| Crystal | Symmetry | System | Method | Remark | Result |
|---|---|---|---|---|---|
| the reaction Rh(acac)(cod)* → Rh(acac)* + cod* on Rh(211) precovered with 7.9 O per nm² | - | 1.78 nm² cell, acac: acetylacetonate, cod: 1,5-cyclooctadiene | harmonic transition-state theory on optB88-vdW//rev-vdW-DF2 | the same calculation in rev-vdW-DF2 missed its lab check on clean surfaces' barriers; the surface itself rearranges; DFT didn't follow the whole path; may be too fast, as any rise to the separated fragments isn't counted | log10 of the forward rate constant in s⁻¹ (200 °C) 0.6; log10 of the forward rate constant in s⁻¹ (300 °C) 3.0; log10 of the forward rate constant in s⁻¹ (400 °C) 4.6 |
| NaCl-type ZnO with Mn substituting 25% of the cations | - | 0 GPa, Zn<sub>36</sub>Mn<sub>12</sub>O<sub>48</sub> quasirandom supercell, single configuration | PBEsol | not checked against measurements | lattice constant a 4.303 Å |
| amorphous In-Ga-Zn oxide (In:Ga:Zn = 4:1:1) | - | O atom (bonded to 3 In and 1 Zn; 2.96 Å from the defect) at an O vacancy with one H 2.6 Å away (charge -1; as H on metal; the missing O was bonded to 3 In and 1 Zn; the metals nearest to the vacant site are Ga at 1.7 Å, In at 1.7 Å, In at 2.5 Å, In at 2.9 Å and Zn at 3.2 Å) | r2SCAN | such values missed their lab check; a learned potential made the glass; metals trap two of the electrons, and in HSE06 such forms are almost never as stable as charge +1 | quadrupole coupling C_Q of ¹⁷O 2.08 MHz; field-gradient asymmetry η 0.42 |
| reactant adduct in the vapor-phase protolysis step RuCl2(CO)3 + HCOOH → Ru(HCOO)Cl(CO)3 + HCl | - | total electron spin 0 | ωB97X-D3(BJ) | - | H-Cl distance (bond that the reaction forms) 2.00 Å; H-Cl Mayer bond order (bond that the reaction forms) 0.17 |
| loss of one H atom from adsorbed CH<sub>3</sub>NN to the Pt(111) surface, leaving CH<sub>2</sub>NN* and H* | - | - | harmonic transition-state theory on r²SCAN+rVV10//rev-vdW-DF2 | the same calculation in rev-vdW-DF2 missed its lab check on barriers | log10 of the forward rate constant in s⁻¹ (200 °C) 2.9; log10 of the forward rate constant in s⁻¹ (300 °C) 4.5; log10 of the forward rate constant in s⁻¹ (400 °C) 5.7; log10 of the backward rate constant in s⁻¹ (300 °C, per site at unit coverages) 4.4 |
| CH<sub>3</sub>NH* → CH<sub>3</sub>* + NH* on the Al/Cu-terminated η2-CuAl(001) surface, indexed with b < c < a | - | - | r²SCAN+rVV10//rev-vdW-DF2 | not checked against measurements | reaction energy (each species adsorbed separately) 0.05 eV |
| diamond-cubic Ge | Fd-3m | Bi on Ge's site next to Bi on Ge's site, at the measured lattice, charge 0, atom: Ge with 3 Ge at 2.42 to 2.48 Å and 1 Bi at 2.66 Å, 2.7 Å from the defect | r2SCAN | - | Bader charge of Ge (ground state) -0.07 e; change in the Bader charge of Ge (from the perfect crystal) -0.07 e |
| gaseous BF3 | - | name: boron trifluoride | binary-encounter-Bethe (BEB) theory on G0W0 levels//ωB97X-D3(BJ) | not checked against measurements | total electron-impact ionization cross section at 500 eV 3.01 Å²; total electron-impact ionization cross section at 1000 eV 1.93 Å² |
| (101) surface of α-cristobalite SiO<sub>2</sub> with 4.9 Q³ silanols/nm² | - | band of the O-H stretch of weakly hydrogen-bonded OH bonded to Si (the lower in wavenumber of 2 such; 4 modes per cell) at the reacting site after the step O-SiMe3* + BCl3 → O-BCl2* + SiMe3Cl (earlier: SiMe3(NMe2) binds at O-H and loses NMe2 as HNMe2), supercell cross-section 1.6 nm² | rev-vdW-DF2 | not checked against measurements; the product may have lower forms | infrared intensity (per cell, field normal to the surface) 140 km/mol |
| (0001)-oriented β-Si<sub>3</sub>N<sub>4</sub> with 6.0 NH<sub>2</sub> and 6.0 NH surface species per nm² | - | band of the antisymmetric N-H stretch of weakly hydrogen-bonded NH2 bonded to Hf and Si (the lower in wavenumber of 2 such; one mode per cell) at the reacting site after the step N-HfCl2(NH2)* + NH3 → N-HfCl(NH2)2* + HCl (earlier: HfCl4 binds at N-H and loses Cl as HCl, then NH3 replaces the grafted group's Cl with NH2, releasing HCl), supercell cross-section 1.5 nm² | PBEsol | not checked against measurements; the product may have lower forms | infrared intensity (per cell, field normal to the surface) 16 km/mol |
| an antiparallel bilayer of H-WTe2 on GaS midway between AbbA BaB and AbbA CbC stacking | - | sites lettered from the bottom, anions in capitals, strained to a common lattice | optB86b-vdW | not checked against measurements; sensitive to the choice of valence shells | energy relative to AbbA BaB stacking 20.86 meV per unit cell; interlayer spacing between the facing atomic planes 3.444 Å |
| amorphous InGaZnO_x (In/Ga/Zn molar ratio 1/2/1) | - | O atom (bonded to 2 In and 2 Zn at 2.04 to 2.22 Å), quenched structure 6, no defects | r²SCAN with semicore states | such values missed their lab check; a learned potential made the glass; the sign means little, as η is near 1 | quadrupole coupling C_Q of ¹⁷O -1.94 MHz |
| bixbyite In2O3 | Ia-3 | Si on In's site next to Zn on In's site, charge 0, on the In site with 6 O at 2.13 to 2.23 Å | r2SCAN | such values missed their lab check | initial-state O 1s binding-energy shift from the perfect crystal (one atom 3.2 Å from the defect's centre) -0.71 eV; initial-state O 1s binding-energy shift from the perfect crystal (one atom 3.6 Å from the defect's centre, the lower in value of 2 sorts there) -0.74 eV; initial-state O 1s binding-energy shift from the perfect crystal (one atom 3.6 Å from the defect's centre, the higher in value of 2 sorts there) 0.27 eV; initial-state O 1s binding-energy shift from the perfect crystal (one atom 3.7 Å from the defect's centre) -0.35 eV; initial-state O 1s binding-energy shift from the perfect crystal (one atom 4.0 Å from the defect's centre) -0.32 eV |
| polar orthorhombic (Pca21) Hf0.5Zr0.5O2 with Sr on 3.12% of the cation sites and compensating vacancies on 1.56% of the O sites | - | (001) film at +2% biaxial strain, one quasi-random Zr16Hf15SrO63 cell, uniform polarization reversal with oxygen crossing the cation planes, through Pbcm | PBEsol | not checked against measurements | switching barrier 152.1 meV per formula unit; energy of the reversed state relative to the start, with the dopants left in place 0.7 meV per formula unit; spontaneous polarization (half the charge switched along c) 67.9 μC/cm² |
| Si2CN4 | Aea2 | Er on Si's site, with chemical potentials relative to the elements of -5.01 eV for Er and -2.98 eV for Si | r²SCAN with HSE06 band edges | the host itself is unstable; the chemical potentials are unsure; not converged with the cell's size; the guest's 4f shell is frozen; not checked against measurements | formation energy with Fermi level at valence band top (charge +2) 3.00 eV; formation energy with Fermi level at valence band top (charge -1) 5.01 eV; formation energy with Fermi level in mid gap 2.12 eV |
| reaction Ti(CH3CH(CH2)O)(CH3CH(CH3)O)* → Ti(CH3CH(CH3)O)* + CH3CH(CH2)O* on Si/Ti-terminated Ti5Si3(0001) | - | - | rev-vdW-DF2 | the program warned about an electronic state | Ti-O distance in the transition state (breaking bond) 3.79 Å; magnitude of the transition state's imaginary frequency (rigid slab) 109 cm-1; net Bader charge on the adsorbate in the transition state -0.69 e; zero-point correction to the forward barrier -0.02 eV |
| •Ge≡Si3 dangling-bond center close to the SiO<sub>2</sub>/relaxed Si<sub>0.75</sub>Ge<sub>0.25</sub>(001) interface | - | 0.5 Å into the Si0.75Ge0.25 from interface 2, total charge 0, reaction: Ge• + H2O → Ge-OH + H | HISS + transition-state theory with a kT/h prefactor | one path at one site in one model; the released atom ends up bonded, not free; the products have a lower arrangement; not checked against measurements | log10 of the zero-point-corrected reverse rate per second (at 125 °C) 5.7; log10 of the zero-point-corrected reverse rate per second (at 400 °C) 8.9 |
| α-Ga2O3 (R-3c) with Al on 3.12% of the Ga sites (1.3×10²¹ cm⁻³) | - | periodic array of neutral dopants, at the undoped r2SCAN lattice, no spin-orbit coupling | LAK on r²SCAN geometries | not checked against measurements | shift of the valence band edge on doping (aligned at the host's cores) 0.009 eV; spectral weight kept by the valence band edge 98 %; share of the valence band edge on Al 0.1 %; shift of the conduction band edge on doping (aligned at the host's cores) 0.036 eV; spectral weight kept by the conduction band edge 100 %; share of the conduction band edge on Al 0.7 % |
| first transition state in the aqueous oxidation of the Si-Ge bond of Si(OH)2-Ge on an edge of a ten-atom cage cut from silicon and capped with H, as on a (100) face, with Si elsewhere (a cluster model of SiGe) by peracetic acid | - | 3 further explicit waters, etchant at 1 mol/L, multistep oxidation; at this point: Si-O forms and H transfer | B3LYP-D4/C-PCM | - | Si-Ge distance (bond to the leaving group) 2.455 Å; magnitude of the imaginary frequency 166 cm-1; Si-O distance (forming bond) 2.245 Å; angle between the forming bond and the bond to the leaving group 179 degrees |
| polar Pca2₁ phase of HfO<sub>2</sub> with 6.25 cat.% Mg and 6.25 cat.% W | - | fully relaxed, one Hf<sub>28</sub>Mg<sub>2</sub>W<sub>2</sub>O<sub>64</sub> SQS, lowest unconstrained polarization switching pathway found for 32 f.u. | r2SCAN | not checked against measurements | switching barrier 47.3 meV per formula unit |
| In-Zn-O in the amorphous phase (In:Zn at. ratio 1:1) | - | Zn atom (neighbours O at 1.88, 1.90 and 2.03 Å; H at 1.65 Å; nearest metal Zn at 2.90 Å; 1.65 Å from the defect) at an O vacancy holding one H (charge +1; as H on metal; the missing O was bonded to 1 In and 2 Zn; nearest metals Zn at 1.8 Å, In at 2.1 Å, Zn at 2.4 Å, Zn at 3.4 Å and Zn at 3.5 Å) | LAK ΔSCF on r²SCAN geometries | not checked against measurements; a learned potential made the glass; the structure isn't a minimum in HSE06; without the cell's charged background, about 0.2 eV higher per unit of positive charge | core-level Zn 2p binding-energy shift (relative to its element's mean in the defect-free film) 0.28 eV |
| a shorted capacitor of tetragonal (P4mm) PbTiO3 (001) between VN(001) electrodes | - | 16 cation planes thick, ending in TiO2 below and PbO above, rock-salt VN strained to fit the film, abrupt single-domain model, polarized away from the top interface | PBEsol with a finer k-mesh on r²SCAN+rVV10 geometries | the same calculation in HSE06 missed its lab check; the electrode is strained by up to 5.3%; sensitive to the k-mesh; carriers spilled into the film in r2SCAN+rVV10, so barriers and fields reflect a pinned band edge, not the interface | electron barrier (interface that the polarization points away from) -0.13 eV; electron barrier (interface that the polarization points toward) -0.31 eV; hole barrier (interface that the polarization points away from) 1.79 eV; hole barrier (interface that the polarization points toward) 1.98 eV |
| dangling bond on nitrogen bridging two silicon atoms, with fluorine introduced, near the interface of a Si<sub>3</sub>N<sub>4</sub> film on (001)-oriented Si | - | 0.4 angstroms inside the Si<sub>3</sub>N<sub>4</sub> (amorphous) from interface 1 | HISS | one site in one model; shallow levels aren't counted; a lower structure may be missing; its depth differs with its charge | stable charge across the gap of Si 0.00 e |
| Ba-doped polar orthorhombic Hf<sub>0.25</sub>Zr<sub>0.75</sub>O<sub>2</sub> (Pca2₁) with Ba on 3.12% of cation sites and charge-compensating vacancies on 1.56% of O sites | - | zero stress, one Zr<sub>24</sub>Hf<sub>7</sub>BaO<sub>63</sub> SQS supercell, coherent switching path through the t-phase | HSE06 on r²SCAN+rVV10 geometries | not checked against measurements; the tetragonal structure is distorted; the reversed state isn't stable | barrier to reach the tetragonal phase 28.8 meV per formula unit |